Simulation summary

initially bare monoclinic HfO2(-111), then modified (added HCl: 0.8 per nm²), recoil ejection of Cl from the surface, kick along the outward normal to the Cl atom, which has 3 Cl-Hf bonds to the surface and is outermost, 1.31 nm² cell at 0 K
functional: RPBE on r2SCAN geometries
remark: not checked against measurements
energy required to fully detach neutral Cl without re-optimisation of any atomic positions: 5.02 eV